Eu3In in P63/mmc | r2SCAN+rVV10 | shear elastic modulus: 16 GPa | modulus of elasticity: 39 GPa
BaNiO2 in Cmcm | r2SCAN meta-GGA | theoretical density: 6.04 g cm⁻³ | energy relative to competing phases: -80 meV per atom | atomization energy per atom: 5.16 eV/atom
Zn27O26S in F-43m | HSE06 hybrid DFT | formation enthalpy: -1.49 eV/atom
Sr2Ta5O9 in P4/mmm | r2SCAN+rVV10 | formation enthalpy: -2.87 eV/atom
LiMg7 in P-6m2 | r2SCAN meta-GGA | K0: 36 GPa
FeGaTeO6 in P-31c, ion: O, by: vacancy, directions: 1 | a learned potential (on structures that it relaxed and DFT didn't) | O vacancy migration barrier along the lowest-energy path (machine-learning potential): 2.05 eV
Al15RhTi8O40 in Cm | HSE06 hybrid DFT | calculated band gap Eg: 3.62 eV
La2Pd3Au4 in Cmcm | r2SCAN meta-GGA | K0: 114 GPa
Cd2SiS4 (001) surface in I-42m | r2SCAN meta-GGA | γ_surf: 0.47 J/m2
Pt2Bi3Sb in P21 | r2SCAN meta-GGA | theoretical density: 12.55 g cm⁻³ | energy relative to competing phases: 18 meV per atom | atomization energy per atom: 3.78 eV/atom | D(EF): 0.25 per eV per atom
Sc5Ti3N8 in R-3m | GGA-PBEsol | calculated band gap Eg: 0.00 eV
ZnBe3Te4 in P-43m | the study of doping limits (r2SCAN, against HSE06's band edges) | n-type doping limit below the CBM: 0.81 eV | p-type pinning level E_pin − E_VBM: -0.77 eV | larger of the doping-limit offsets EC − E_lim(n) and E_lim(p) − EV: 0.81 eV
Bi3PdTa12O36 in P1 | HSE06 hybrid DFT | calculated band gap Eg: 1.67 eV
V2N in P42/mnm | r2SCAN meta-GGA (remark: the magnetic order is undecided) | maximum on-site magnetic moment: 0.18 μB | magnetization: 0.00 T | magnitude of the spin polarisation of the Fermi-level density of states: 0.00 % | ferromagnetic stabilization energy relative to the lowest competing magnetic order: -0.3 meV per magnetic atom
ordered KMg0.5Zn0.5F3 in Fm-3m | r2SCAN meta-GGA | volume: 12.9 Å³ per atom
SmAg4Cd2 in I4/mmm | r2SCAN meta-GGA | volume: 20.3 Å³ per atom
AgZnGaSe3 in I-42d | HSE06 hybrid DFT | calculated smallest direct band-gap energy Eg,dir: 1.53 eV | calculated band gap including spin-orbit coupling: 1.45 eV
Ca3Si2O6(OH)2·2H2O in Cc | r2SCAN+rVV10 | K0: 82 GPa
TiNb2C3 in Immm | r2SCAN meta-GGA | net spin moment: 0.00 μ_B/atom
Ta6ReAu (001) surface in P4/mmm | r2SCAN+rVV10 | γ_surf: 2.30 J/m2
ErPt5Si in P4/mmm | r2SCAN meta-GGA | theoretical density: 17.09 g cm⁻³ | energy relative to competing phases: -24 meV per atom | D(EF): 0.23 per eV per atom
Fe5Sn (0001) surface in P-3m1 | r2SCAN meta-GGA | γ_surf: 1.62 J/m2
Ti9O2N4 in C2/m | r2SCAN meta-GGA | net spin moment: 0.00 μ_B/atom
AgCd2ScSe2S2 in Cm | r2SCAN+rVV10 | formation enthalpy: -0.95 eV/atom